Within DFT-r2SCAN, an In atom (bonded to 5 O; to 6 O without the defect; 3.51 Å from the defect) at an O vacancy holding one H (charge +1; as H on metal; the missing O was bonded to 3 In; nearest metals In at 1.9 Å, In at 2.1 Å, In at 2.3 Å, In at 3.1 Å and Ga at 3.3 Å) in amorphous indium gallium zinc oxide with an atomic ratio of In:Ga:Zn = 2:1:1 (remark: not checked against measurements; a learned potential made the glass; without the cell's charged background, about 0.2 eV higher per unit of positive charge; with the core hole its sign may differ) is found to have an In 1s binding energy shift in the initial-state approximation, relative to the In mean in the pristine film of 0.42 eV and an initial-state contribution to the In 1s binding energy shift, referenced to the same atom with no defect present of 0.04 eV.
Within HSE06 on r²SCAN geometries, an O atom (bonded to 2 Ga and 1 Zn; to 2 Ga and 2 Zn without the defect; 1.65 Å from the defect) at an O vacancy (charge +2; the missing O was bonded to 2 Ga and 1 Zn; nearest metals Ga at 1.9 Å, Zn at 2.6 Å, Ga at 2.6 Å, Ga at 3.3 Å and Zn at 3.4 Å) in amorphous indium gallium zinc oxide with an atomic ratio of In:Ga:Zn = 1:3:2 (remark: such values missed their lab check; a learned potential made the glass) is found to have a ¹⁷O NMR quadrupolar coupling parameter C_Q of 5.70 MHz.
Within DFT-r2SCAN, CoAl (Pm3̄m, No. 221) (in tension along [100], other stresses relaxed) (remark: run without spin, though a magnetic state lies lower at the highest stress; past the first instability in r2SCAN) is found to have a strain energy at 27.5% tensile strain of 289.7 meV/atom, a strain energy at 30% tensile strain of 328.2 meV/atom, a strain energy at 32.5% tensile strain of 369.4 meV/atom, a strain energy at 35% tensile strain of 413.8 meV/atom, a strain energy at 37.5% tensile strain of 461.8 meV/atom and a strain energy at 40% tensile strain of 513.1 meV/atom.
Within ωB97M-V/SMD//B3LYP-D4, the second transition state in the aqueous cleavage of the Si-Si bond of Si(OH)3-SiH2CH3 (a cluster model of carbon-doped silicon) by F⁻ (3 further explicit waters, etchant at 1 mol/L, associative path; at this point: Si-Si breaks) is found to have a bond order (Wiberg) of the Si–Si linkage to the departing fragment of 0.24, a charge of the central Si in Knizia's intrinsic atomic orbital scheme of 1.90 e and an IAO atomic charge on the departing Si atom of 0.01 e.
Within r²SCAN+rVV10, the band of the skeletal bend at CH bonded to two C and Hf (mixed with the bend of CH bonded to two C and Hf; skeletal bend at Hf bonded to five C, two N and two Si; the higher in wavenumber of 2 such; one mode per cell) at the reacting site after the step HfCp(NMe2)3 → Hf(C5H5)(NMe2)2* + NMe2* on bare p(2x2) Si(100) slab with buckled Si–Si dimers (1.2 nm² cell) (remark: not checked against measurements; the product may have lower forms) is found to have a per-cell infrared absorption intensity for light polarized normal to the surface of 0.3 km/mol.
Within DFT-r2SCAN, a Zn atom (bonded to 4 O; 3.83 Å from the defect) at an O vacancy (charge 0; the missing O was bonded to 1 Ga and 3 Zn; nearest metals Zn at 1.4 Å, Zn at 1.8 Å, Zn at 2.1 Å, Ga at 2.2 Å and Ga at 3.5 Å) in amorphous Ga-Zn oxide (Ga:Zn = 1:1) (remark: such values missed their lab check; a learned potential made the glass) is found to have a C_Q (e²qQ/h) of ⁶⁷Zn of -24.1 MHz and a quadrupolar asymmetry of 0.88.
The reaction Zn-O + H2O → Zn-OH + H-O of one molecule with one Zn-O bond in non-crystalline ZnSnO₃ (at one 2.01 Å bond picked for a low transition state, with the attacked Zn bonded to 4 O, and the leaving O to 2 Sn and 1 Zn at angles of 98° and 132° to the bond, with the molecule beside it, before it reacts) was studied in r²SCAN+rVV10 (remark: a learned potential made the glass; other bonds change too), where its q_Bader(attacked Zn) equals 1.35 e, its q_Bader(leaving O) equals -1.29 e, its Bader charge on the O atom of the molecule equals -1.32 e and its Bader effective charge of the H atom that undergoes transfer equals 0.63 e.
The mean spectrum of 8 random O atoms in amorphous In-Zn oxide (In:Zn = 5:1) (defect-free, quenched sample 6, 1 eV broadening, energy scale calibrated to ZnO's measured peak) was studied in LAK with a full core hole on r²SCAN geometries (remark: not checked against measurements; a learned potential made the glass), where its oxygen K-edge photoabsorption cross section at peak 1 of 2 equals 1.01 Mb and its oxygen K-edge photoabsorption cross section at peak 2 of 2 equals 0.68 Mb.
the oxidative addition reaction Ru(CH₂CHCHCH₂)(CO)₂ + H₂O → RuH(CH₂CHCHCH₂)(OH)(CO)₂ in the gas phase was studied in ωB97M-V//ωB97X-D3(BJ) (remark: this method missed its lab check on transition metals' reaction enthalpies; a species has a lower, rearranged form), where its reaction enthalpy ΔHr (298 K) equals 6.1 kJ/mol, its reaction free energy ΔG at 100 °C and 1 bar equals 61.4 kJ/mol, its reaction free energy ΔG at 200 °C and 1 bar equals 76.1 kJ/mol, its reaction free energy ΔG at 300 °C and 1 bar equals 90.5 kJ/mol and its reaction free energy ΔG at 400 °C and 1 bar equals 104.8 kJ/mol.
A Ga atom (neighbours O at 1.85 and 1.92 Å; H at 1.69 Å; nearest metal Zn at 3.21 Å; 1.69 Å from the defect) with the most spin in its sphere at an O vacancy holding one H (charge 0; as H on metal; the missing O was bonded to 2 Ga and 1 Zn; nearest metals Zn at 1.7 Å, Ga at 2.1 Å, Ga at 2.5 Å, Ga at 3.0 Å and Ga at 3.2 Å) in amorphous oxide of Ga and Zn in the atomic ratio 2:1 was studied in HSE06 on r²SCAN geometries (remark: not checked against measurements; a learned potential made the glass; it may ionize in a larger cell; this method's Ga and In couplings were 30 to 70% too small in two measured radicals; the isotropic part lacks core polarization; this form is never the stable one in HSE06), where its isotropic hyperfine parameter for ⁶⁹Ga equals 3073 MHz, its principal value of A(⁶⁹Ga) with the smallest magnitude equals 2998 MHz, its principal ⁶⁹Ga HFCC (middle in magnitude) equals 3006 MHz and its largest-magnitude principal component of the gallium-69 hyperfine interaction equals 3216 MHz.
Within rev-vdW-DF2//r²SCAN+rVV10, the removal of one surface atom as SiF4(g) on initially unpassivated 4H-SiC(112̄0) with 22.4 nm⁻² adsorbed F (1.07 nm² cell) (remark: not checked against measurements; a rebuilt layer, which a real surface needn't reach; an upper bound) is found to have an E_removal (easiest site found, any ligands from the surface) of 2.18 eV.
Within HSE06 ΔSCF on r²SCAN geometries, an In atom (with a share of the trapped electrons; neighbours O at 2.17, 2.18, 2.30 and 2.35 Å; nearest metal In at 2.87 Å; 4.0 Å from the defect) at interstitial H (charge -1; as a hydroxyl; nearest metals Ga at 2.4 Å, Ga at 2.4 Å, In at 3.0 Å, In at 3.0 Å and Zn at 3.3 Å) in amorphous In-Ga-Zn oxide (In:Ga:Zn = 3:1:1) (remark: not checked against measurements; a learned potential made the glass; metals trap two of the electrons, and in HSE06 such forms are almost never as stable as charge +1; includes a lasting rearrangement of the glass; without the cell's charged background, about 0.2 eV higher per unit of positive charge) is found to have an In 3d XPS binding energy shift vs. the mean over In atoms in the defect-free film of -0.12 eV.
Within HISS, a complex of an As-site vacancy and a substitutional Zn impurity at the Ga site (V_As–Zn_Ga) in cubic GaAs (net spin 1 μB at charge +1 and 0 μB at charge 0, in a metastable form at charge 0) (remark: one charge is never the lowest (negative U); from an extrapolated curve; such values missed their lab check) is found to have a reorganisation energy λ for q = +1, starting at the q = 0 equilibrium geometry of 0.86 eV.
CH₃C(CH₂)NCCH₃* on Co/Si-terminated CoSi₂(110) was studied in rev-vdW-DF2 (remark: the surface itself rearranges), where its net QTAIM charge on the adsorbate equals -1.74 e, its adsorption-induced work function change at a coverage of one adsorbate per 1.21 nm² equals -0.77 eV and its highest harmonic wavenumber of the adsorbate equals 3036 cm⁻¹.
Within RPBE//r²SCAN+rVV10, the etch step CH3F(g) → CH3 (on 3 W) + F (on 1 W) (CH3F breaking its C-F bond) on adsorbate-free W(110) (1.13 nm² cell) (remark: not checked against measurements; its electronic state is in doubt) is found to have an energy of adsorption before the reaction step (negative if bound) of 0.13 eV.
Within r²SCAN+rVV10, the etch step F2(g) → F (on a further Ge) + F (on a further H), with the surface's Ge-Ge and Ge-H parted, which frees HF, with the surface's Ge-Ge formed (the first reaction of F2 near the Ge-Ge back bond of (*Ge)(*GeH)GeF2; once the site has reacted with 1 HF) on Ge(110), with one H on each top Ge atom (1.36 nm² cell) (remark: the saddle may be that of another motion; so low a frequency is only rough) is found to have a TS imaginary frequency (lower bound) of 68 cm⁻¹.
Within HISS, N on O's site in amorphous In-Ga-Zn oxide (In:Ga:Zn = 1:4:1) (at an O site originally bonded to Ga at 1.85 Å, Ga at 1.91 Å, Ga at 2.01 Å) (remark: a learned potential made the glass; not checked against measurements, and a related check on crystals missed; one site in one model; includes a lasting rearrangement of the glass) is found to have a reaction energy ΔE for V_O (charge 0) + ½N₂ → filled site (charge -1) with EF at the conduction band minimum (negative if favourable) of -1.17 eV and a reaction energy ΔE for V_O (charge +2) + ½N₂ → filled site (charge -1) with EF at the conduction band minimum (negative if favourable) of -1.67 eV.
Within DD-PBE0 on HSE06 geometries, a substitutional Mo impurity at the Al site (Mo_Al) in sapphire (Al₂O₃) (charge +2, spin 1/2, about C1 symmetry) is found to have a combined contribution of all aluminum atoms to the net spin magnetisation of 0.02 electrons, a combined contribution of all molybdenum atoms to the net spin magnetisation of 0.79 electrons and a combined contribution of all oxygen atoms to the net spin magnetisation of 0.19 electrons.
An O atom (bonded to 3 In and 1 Ga; 3.77 Å from the defect) at interstitial H (charge +1; as a hydroxyl; nearest metals Zn at 2.5 Å, In at 2.7 Å, In at 2.8 Å, In at 2.8 Å and In at 3.4 Å) in amorphous indium gallium zinc oxide with an atomic ratio of In:Ga:Zn = 10:1:1 was studied in LAK on r²SCAN geometries (remark: such values missed their lab check; a learned potential made the glass), where its ¹⁷O NMR quadrupolar coupling parameter C_Q equals 3.12 MHz.
Within DFT-r2SCAN, a Ga atom (bonded to 4 O; 3.98 Å from the defect) at an O vacancy with one H 2.1 Å away (charge +1; as H on metal; the missing O was bonded to 3 Ga; the metals nearest to the vacant site are Ga at 1.9 Å, Ga at 2.2 Å, Ga at 2.4 Å, Zn at 2.6 Å and Zn at 2.7 Å) in amorphous oxide of Ga and Zn in the atomic ratio 1:2 (remark: not checked against measurements; a learned potential made the glass; without the cell's charged background, about 0.2 eV higher per unit of positive charge; with the core hole its sign may differ) is found to have a Ga 1s binding energy shift in the initial-state approximation, relative to the Ga mean in the pristine film of 0.33 eV and an initial-state contribution to the Ga 1s binding energy shift, referenced to the same atom with no defect present of -0.17 eV.
the gas-phase insertion TaH3Cp2 + SiCl2 → TaH2(SiHCl2)Cp2 was studied in ωB97X-D3(BJ), where its bond length r(Ta–H) (reactant 1, reacting bond) equals 1.77 Å, its Mayer's bond order for the reacting tantalum-hydrogen bond in the first-listed reactant equals 0.92 and its Hirshfeld stockholder charge of the first reactant's tantalum atom equals 0.25 e.
Within r²SCAN ΔSCF on r²SCAN+rVV10 geometries, an N atom (bonded to 2 C and Al) of intact adsorbed Al(NMe2)3 on amorphous HfO₂ bearing 6.7 OH groups per square nanometer (coverage 0.84 per nm²) (remark: its lab check passed, but had no case like this; one small patch, and a learned potential made the glass; at best metastable, as a reacted form is lower) is found to have a N 1s BE (vs. E_vac of the adsorbate-free surface, one-point calibration to experiment) of 402.42 eV.
Within r²SCAN+rVV10, rock-salt MgO with 4 B for Mg and 2 Mg vacancies in 16 formula units (lowest arrangement found, stress-free, space group Cm, pseudocubic axes a ≤ b ≤ c) (remark: not checked against measurements; the rock-salt cell is partly reconstructed; includes local shifts around the defects) is found to have an avg. Mg polar shift ∥ a of 0.084 Å, a mean polar off-centring of magnesium along the b axis of 0.126 Å, an average c-axis polar displacement of magnesium atoms of 0.211 Å and a point-charge polarization with formal ionic charges of 64.9 μC/cm².
Within r²SCAN on HSE06 geometries, a substitutional S impurity at the O site (S_O) in monoclinic ZrO₂ (P2₁/c, No. 14) (charge -1, spin 1/2, on the O site with 3 Zr at a mean 2.09 Å, about C1 symmetry, nucleus: Zr with 6 O at 2.15 to 2.29 Å and 1 S at 2.42 Å, with the most spin) (remark: hardly checked against measurements for such a metal; the orbital term is left out, and may be large; the isotropic part lacks core polarization; in a test radical the isotropic part was over 25% off the all-electron value) is found to have a Zr-91 spin-dipolar hyperfine constant A_dip (A∥ = A_iso + 2A_dip) of 7.47 MHz.
Within DFT-HSE06, a vacant Si site near the boundary between Si₃N₄ and a Si(111) substrate (0.7 Å into the Si from interface 1, at a site bonded to 1 N + 3 Si, Fermi level at the VBM of Si, against Si) (remark: one site in one model; a nearby site is lower; a lower state of another sort isn't counted; not checked against measurements) is found to have a formation energy, charge state 0 of 3.94 eV and a formation energy, charge state -1 of 4.73 eV.
Within PBEsol on HSE06 geometries, a Rh interstitial defect (Rhᵢ) in β-Si₃N₄ (charge -2, spin 1/2, about C3h symmetry, nucleus: Si with 4 N at 1.73 to 1.75 Å, 3.08 Å from the atom with the most spin, mean of 6 alike) (remark: this charge is never the stable one; the isotropic part lacks core polarization) is found to have an isotropic part of the ²⁹Si hyperfine tensor of 2.39 MHz and an axial spin-dipolar term b of the ²⁹Si A-tensor (A∥ = a_iso + 2b) of -0.33 MHz.
NiAl (CsCl prototype), Σ5 (210)[001] symmetric tilt GB, Ti on Ni site (substituting for Ni 2.7 Å from the boundary plane, one solute atom per 0.73 nm²) was studied in DFT-r2SCAN (remark: not checked against measurements), where its E_seg relative to a substitutional site in bulk NiAl (negative if bound) equals -0.69 eV.
Mn substituting for Ni at the Σ3 (111)[1-10] symmetric tilt grain boundary in fluorite NiSi2 (one solute atom per 0.88 nm²) was studied in DFT-r2SCAN (remark: not checked against measurements), where its free-surface minus interface segregation energy per solute atom (Rice-Wang, negative = embrittling), with the most stable site on either fracture surface equals -0.93 eV, its W_sep(segregated) − W_sep(clean), solute at the lowest-energy site on either fracture surface equals -0.17 J/m² and its ΔE_seg,surf vs substitutional site in bulk NiSi₂, most stable site on either fracture surface, negative if bound equals 0.59 eV.
Within harmonic transition-state theory on rev-vdW-DF2, the reaction Ni(EtCp)2* → Ni(cyclo[C(CHCH3)CHCHCHCH])(EtCp)* + H* on Ni/Si-terminated NiSi(111) precovered with 1.3 (EtCp) per nm² (1.54 nm² cell) (remark: this method missed its lab check on clean surfaces' barriers; any barrier to entering the layer is left out) is found to have a log10 of the reactive sticking probability at 300 °C, assuming no blocking by the layer of 0.0.
Within DFT-HSE06, oxygen-vacancy–hydrogen complex near the interface of an amorphous ZrO₂ film on amorphous Al₂O₃ (5.2 Å into the amorphous Al2O3 from interface 1) (remark: one site in one model; a metastable level; the glass itself may hold the carrier; the passivant doesn't stay bonded at the defect; includes a wider rearrangement of the stack; this method missed its lab check) is found to have a thermodynamic transition level ε(+2/+1) relative to the valence band maximum of amorphous ZrO₂ of 0.52 eV.
Within harmonic transition-state theory on rev-vdW-DF2, the elementary step Si₃H₈* → SiH₃SiH₂* + SiH₃* over the Si termination of TaSi₂(101̄2) in the presence of preadsorbed bromine (7.9 atoms/nm²) (1.53 nm² cell) (remark: this method missed its lab check on clean surfaces' barriers; the surface itself rearranges; an adsorbed state may be short-lived; the layer has a lower arrangement that the search missed; the layer rearranges into a higher form than its reference, and a lower one may exist; may include a further rebuilding of the surface; only an estimate, as no saddle converged) is found to have a lg(k_rev/s⁻¹) at 300 °C, site-normalised, unit coverages of 2.7.
Within HSE06 on r²SCAN+rVV10 geometries, cubic zinc blende GaN with P replacing 2.08% of the anions (stress-free, Ga48PN47 cell) (remark: not checked against measurements) is found to have a ΔE_VBM with respect to the wurtzite phase (aligned at anion sites) of -0.11 eV and a conduction-band offset relative to the wurtzite phase, aligned at the anions of -0.20 eV.